First-principles data

formula & symmetry & case & method & unit-cell edge length c [angstrom] & ρ [g/cm3] & ⟨d$_{NN}$⟩ [angstrom] & shortest Cu–neighbor distance in the first coordination shell [angstrom] & longest Cu bond length in the first coordination shell [angstrom] & average Poisson strain [%] \\
\hline
Cu$_3$AsTe$_4$ & I-42m, #121 & +1% uniaxial strain along [100] & r2SCAN meta-GGA & 11.80 & 6.063 & 2.563 & 2.540 & 2.565 & -0.376 \\